Li-doped ZnTe (F-43m, 2.8×10²⁰ cm⁻³, 1.56% of Zn sites substituted), periodically arranged neutral impurities, cell dimensions from r2SCAN+rVV10 for the undoped crystal, no spin-orbit interaction by TASK on r2SCAN geometries (remark: not checked against measurements) → energy of the L valley above the CBM (undoped) 0.262 eV, shift of the L-point conduction band valley relative to E_C after doping -0.004 eV
AlSb (F-43m) with S on 1.56% of the Sb sites (2.7×10²⁰ cm⁻³), periodic array of neutral dopants, at the undoped r2SCAN+rVV10 lattice, no spin-orbit coupling by r²SCAN (remark: not checked against measurements; its carriers are neither clearly free nor bound) → energy of the L valley above the CBM (undoped) 0.229 eV, position of the Γ conduction-band minimum relative to E_c before doping 0.626 eV
heavily cadmium-doped AlSb (F-43m, 1.1×10²¹ dopant atoms/cm³ on 6.25% of the aluminum sites), periodically arranged neutral impurities, cell dimensions from r2SCAN+rVV10 for the undoped crystal, no spin-orbit interaction by LAK on r2SCAN geometries (remark: not checked against measurements) → energy of the L valley above the CBM (undoped) 0.216 eV, shift of the L-point conduction band valley relative to E_C after doping 0.024 eV, position of the Γ conduction-band minimum relative to E_c before doping 0.706 eV, doping-induced change in the conduction valley offset E_Γ − E_c -0.005 eV
heavily nitrogen-doped ZnTe (F-43m, 1.1×10²¹ dopant atoms/cm³ on 6.25% of the tellurium sites), periodically arranged neutral impurities, cell dimensions from r2SCAN+rVV10 for the undoped crystal, no spin-orbit interaction by HSE06 on r2SCAN geometries (remark: not checked against measurements) → energy of the L valley above the CBM (undoped) 0.398 eV, shift of the L-point conduction band valley relative to E_C after doping 0.511 eV
Si-doped GaSb (F-43m, 2.7×10²⁰ cm⁻³, 1.56% of Sb sites substituted), periodically arranged neutral impurities, cell dimensions from r2SCAN+rVV10 for the undoped crystal, no spin-orbit interaction by r²SCAN (remark: not checked against measurements) → energy of the L valley above the CBM (undoped) 0.194 eV, shift of the L-point conduction band valley relative to E_C after doping -0.004 eV, position of the conduction band's Δ minimum (k = 0.81 ΓX) with respect to E_c before doping 0.558 eV, dopant-induced change in the offset from the band edge of the conduction valley at 0.81 of the Γ–X line -0.006 eV
Se-doped SiGe (F-43m, 7.3×10²⁰ cm⁻³, 3.12% of Si sites substituted), ordered alloy, periodic neutral dopants on -43m-symmetry sites, pristine r2SCAN cell, no SOC by TASK on r2SCAN geometries (remark: not checked against measurements; its carriers are neither clearly free nor bound) → energy of the L valley above the CBM (undoped) 0.541 eV